Simulation summary

DFT (r2SCAN) gives Cu4Ni8Y5 (Imm2, No. 44) a magnetic moment of 0.00 μB/atom.
r²SCAN+U+rVV10 gives Li2Ni5O6 (R-3m, No. 166) (remark: the magnetic order is undecided) a magnetic moment of 0.00 μB/atom.
DFT (r2SCAN) gives B4C32Rb3 (P2/m, No. 10) a magnetic moment of 0.00 μB/atom.
r²SCAN+rVV10 gives K3Sr16Sm5As2S22 (Cm) (remark: 4f moments left out) a magnetic moment of 0.00 μB/atom.
DFT (r2SCAN) gives IrCu (C2/m) a magnetic moment of 0.00 μB/atom.
DFT (r2SCAN) predicts that LuSnZr (P4/nmm, No. 129) has a magnetic moment of 0.00 μB/atom.
hybrid DFT (HSE06) gives O12Sm6W (R-3, No. 148) (remark: 4f moments left out) a magnetic moment of 0.00 μB/atom.
DFT (r2SCAN) gives C3GaTa4 (P63/mmc, No. 194) a magnetic moment of 0.00 μB/atom.
DFT (r2SCAN) predicts that C9U4Zr5 (C2/m, No. 12) has a magnetic moment of 0.00 μB/atom.
DFT (r2SCAN) gives NiO15V9 (P-1, No. 2) (remark: the magnetic order is undecided) a magnetic moment of 0.60 μB/atom.
r²SCAN+rVV10 predicts that CsCuTeS3 (P213) has a magnetic moment of 0.00 μB/atom.
DFT (r2SCAN) gives In2O4W (I4/mmm, No. 139) a magnetic moment of 0.00 μB/atom.